Computed values

At the r2SCAN level, the (0001) surface of TmPtP in P-6m2 (ending in half a plane of Tm over PtP) shows a surface energy of 1.7 J/m².
At the r2SCAN+U level, a (010)-oriented kagome-staircase V2Ni3O8 surface (top layer a half-occupied layer of O, then NiVO2) shows a surface energy of 1.3 J/m².
At the r2SCAN level, a (001)-oriented InCuTi surface in Cmcm, No. 63 (top layer InCuTi, then InCuTi) shows a surface energy of 1.4 J/m².
According to r2SCAN+rVV10, the (103) surface of SrSn4Te5 in Immm (ending in half a plane of SrTe over SnTe) has a surface energy of 0.4 J/m².